{"formula": "AlCu₂Ca(112̄0) surface", "sg": "R3m", "case": "6.3 Å thick film", "xc": "rev-vdW-DF2", "electronic density of states near the Fermi level (within about 0.2 eV) [states/eV per atom]": 0.500}
{"formula": "La3RuSn", "sg": "P21/m", "xc": "r²SCAN", "electronic density of states near the Fermi level (within about 0.2 eV) [states/eV per atom]": 0.734}
{"formula": "1T-chromium ditelluride", "case": "2D slab, N = 2 layers", "xc": "rev-vdW-DF2", "electronic density of states near the Fermi level (within about 0.2 eV) [states/eV per atom]": 0.627, "electron spin polarization in an energy window around EF [%]": 50.55, "max. atomic spin moment ms [μ_B]": 2.682}
{"formula": "SrZnGa2", "sg": "Cmcm", "xc": "r²SCAN", "electronic density of states near the Fermi level (within about 0.2 eV) [states/eV per atom]": 0.319}
{"formula": "Al₅TaTi₄(1 1 0) surface", "sg": "P4/mmm", "case": "4.0 Å thick film", "xc": "GGA-PBEsol", "electronic density of states near the Fermi level (within about 0.2 eV) [states/eV per atom]": 1.750}
{"formula": "Heusler SnCo₂Ti(1 1 0) surface", "sg": "Fm3̄m", "case": "4.2 Å thick film", "xc": "GGA-PBEsol", "electronic density of states near the Fermi level (within about 0.2 eV) [states/eV per atom]": 1.043, "max. atomic spin moment ms [μ_B]": 0.000}
{"formula": "VSnSe4", "sg": "C2/m", "case": "sheet, 2 layers", "xc": "rVV10", "electronic density of states near the Fermi level (within about 0.2 eV) [states/eV per atom]": 0.524, "electron spin polarization in an energy window around EF [%]": 47.00, "max. atomic spin moment ms [μ_B]": 1.167}
{"formula": "Ba4PdCuZn2", "sg": "P-6m2", "case": "(11-20) surface, 6.7 Å film", "xc": "r²SCAN", "remark": "doubtful", "electronic density of states near the Fermi level (within about 0.2 eV) [states/eV per atom]": 0.909}
{"formula": "Ti4Ir3", "sg": "P63/m", "case": "(10-10) surface, 12.9 Å film", "xc": "HSE", "electronic density of states near the Fermi level (within about 0.2 eV) [states/eV per atom]": 0.377}
{"formula": "Sn₆InRh₄(1 0 0) surface", "sg": "I4̄2m", "case": "10.3 Å thick film", "xc": "HISS", "electronic density of states near the Fermi level (within about 0.2 eV) [states/eV per atom]": 0.279}
{"formula": "Hf2InN", "sg": "R3m", "case": "(11-20) surface, 4.8 Å film", "xc": "r²SCAN", "electronic density of states near the Fermi level (within about 0.2 eV) [states/eV per atom]": 0.700}
{"formula": "GaZr₂(101̄0) surface", "sg": "P6₃/mmc", "case": "16.7 Å thick film", "xc": "r2SCAN-L", "electronic density of states near the Fermi level (within about 0.2 eV) [states/eV per atom]": 1.203}
{"formula": "Zn₂Cu₂Au₂Pd(0 0 1) surface", "sg": "C2/m", "case": "18.8 Å thick film", "xc": "HSE", "electronic density of states near the Fermi level (within about 0.2 eV) [states/eV per atom]": 0.214}
{"formula": "RhIr₃(1 0 0) surface", "sg": "I4/mmm", "case": "9.5 Å thick film", "xc": "HSE", "electronic density of states near the Fermi level (within about 0.2 eV) [states/eV per atom]": 0.798}
{"formula": "V₃C(0 1 0) surface", "sg": "Pnma", "case": "6.5 Å thick film", "xc": "r²SCAN", "electronic density of states near the Fermi level (within about 0.2 eV) [states/eV per atom]": 0.733}
{"formula": "LaMg₅Sr₄(1 1 0) surface", "sg": "P4/mmm", "case": "11.5 Å thick film", "xc": "WC", "electronic density of states near the Fermi level (within about 0.2 eV) [states/eV per atom]": 0.978}
{"formula": "Nb₄Ta₂CN₅(1 0 0) surface", "sg": "C2/m", "case": "5.6 Å thick film", "xc": "r²SCAN", "electronic density of states near the Fermi level (within about 0.2 eV) [states/eV per atom]": 0.423}
{"formula": "Ca2RhGeSn", "sg": "C2/m", "case": "(010) surface, 8.8 Å film", "xc": "GGA-PBEsol", "electronic density of states near the Fermi level (within about 0.2 eV) [states/eV per atom]": 0.513}
{"formula": "W₅V₄", "sg": "I4/mmm", "xc": "vdW-DF", "electronic density of states near the Fermi level (within about 0.2 eV) [states/eV per atom]": 0.713}
{"formula": "Cd₂SrGe₂(1 0 0) surface", "sg": "I4/mmm", "case": "4.5 Å thick film", "xc": "GGA-PBEsol", "electronic density of states near the Fermi level (within about 0.2 eV) [states/eV per atom]": 0.416}
{"formula": "MgPdGa", "sg": "P-62m", "xc": "vdW-DF-cx", "electronic density of states near the Fermi level (within about 0.2 eV) [states/eV per atom]": 0.342}
{"formula": "Cu₃Zr₄(1 0 1) surface", "sg": "I4/mmm", "case": "12.7 Å thick film", "xc": "GGA-PBEsol", "electronic density of states near the Fermi level (within about 0.2 eV) [states/eV per atom]": 0.828}
{"formula": "CuRu₂Sc₃(1 1 0) surface", "sg": "P4/mmm", "case": "9.1 Å thick film", "xc": "r2SCAN+rVV10", "remark": "doubtful", "electronic density of states near the Fermi level (within about 0.2 eV) [states/eV per atom]": 0.641}
{"formula": "AgNbHf", "case": "(100)-oriented slab, thickness ≈ 8 Å, Cu substituted for the outermost Ag", "xc": "HSE", "electronic density of states near the Fermi level (within about 0.2 eV) [states/eV per atom]": 0.665}
{"formula": "Ru2CoCu", "sg": "P-6m2", "case": "(11-20) surface, 7.8 Å film", "xc": "DFT-LDA", "electronic density of states near the Fermi level (within about 0.2 eV) [states/eV per atom]": 1.361, "electron spin polarization in an energy window around EF [%]": -3.90, "max. atomic spin moment ms [μ_B]": 1.580}
{"formula": "MoIr5Al4", "sg": "P4/mmm", "case": "(101) surface, 11.4 Å film", "xc": "r2SCAN+D3(BJ)+SOC", "electronic density of states near the Fermi level (within about 0.2 eV) [states/eV per atom]": 0.343}
{"formula": "Al₂Nb₃ZrC₂(112̄0) surface", "sg": "P3m1", "case": "7.8 Å thick film", "xc": "TM", "electronic density of states near the Fermi level (within about 0.2 eV) [states/eV per atom]": 0.595}
{"formula": "TiSi2-type titanium digermanide(1 1 0) surface", "case": "4.3 Å thick film", "xc": "HSE12", "electronic density of states near the Fermi level (within about 0.2 eV) [states/eV per atom]": 0.162}
{"formula": "MnSrSi", "case": "(100)-oriented slab, slab thickness of about 10 Å, indexed in the ordered cell, Sr atoms nearest the surface replaced with Ca", "xc": "r²SCAN", "electronic density of states near the Fermi level (within about 0.2 eV) [states/eV per atom]": 0.472, "electron spin polarization in an energy window around EF [%]": -11.43, "max. atomic spin moment ms [μ_B]": 2.932}
{"formula": "CaPt2In", "sg": "P63/mmc", "case": "(10-10) surface, 3.9 Å film", "xc": "r²SCAN", "remark": "doubtful", "electronic density of states near the Fermi level (within about 0.2 eV) [states/eV per atom]": 0.572}
{"formula": "NiVGe(0 0 1) surface", "sg": "Pnma", "case": "7.0 Å thick film", "xc": "r²SCAN", "electronic density of states near the Fermi level (within about 0.2 eV) [states/eV per atom]": 0.880}
{"formula": "Cr₂W₃V₃(0 1 0) surface", "sg": "Immm", "case": "8.5 Å thick film", "xc": "HSE", "remark": "doubtful", "electronic density of states near the Fermi level (within about 0.2 eV) [states/eV per atom]": 0.529}